First-principles data

crystal & space group & system & theory & remark & result \\
\hline
Rh & Fm-3m & free-standing 1.14 nm thick (100) film, 6 atomic layers, with 6.9 N atoms/nm² adsorbed in an ordered layer on the top face & r²SCAN & this method missed its lab check on elements' work functions & (Φ_top + Φ_bottom)/2 5.24 eV \\
sinoite (Si₂ON₂) & - & Mo replacing Si & r²SCAN with HSE06 band edges & - & zero-phonon line (ZPL) for electron capture at q = +1 4.07 eV; Franck–Condon shift for electron capture at charge +1 0.81 eV; avg. phonon energy (e⁻ capture at q = +1) 104 meV; Huang–Rhys factor (lower bound) for electron capture in the +1 charge state 7.8; classical barrier for nonradiative electron capture in the +1 charge state 3.27 eV; spectral width of the emission at T = 300 K (e⁻ capture, initial q = +1) 0.70 eV \\
α-cristobalite SiO₂(101) surface with a single-silanol density of 4.9 nm⁻² & - & reaction O-Zr(NMe2)3* + NH3 → O-Zr(NH2)(NMe2)2* + HNMe2 (co-reactant's ligand exchange; following O-H* + Zr(NMe2)4 → O-Zr(NMe2)3* + HNMe2; the grafted Zr is bonded to one O and one OH of the surface), in-plane supercell area 1.63 nm² & r²SCAN+rVV10 & not checked against measurements; other bonds change too & ΔE_rxn from the separated reactants to the separated products -1.02 eV; reaction energy excluding product desorption (separated reactants to adsorbed products) -1.91 eV; product desorption energy 0.89 eV \\
β-Si₃N₄ & No. 176 & B replacing Si, total magnetic moment 1 μB for q = 0 and 0 μB for q = -1 & HSE06 & from an extrapolated curve; such values missed their lab check & relaxation energy in charge state 0, from the equilibrium geometry of charge state -1 0.73 eV; Huang–Rhys factor for lattice relaxation after the charge-state change -1 → 0, evaluated in charge state 0 11 \\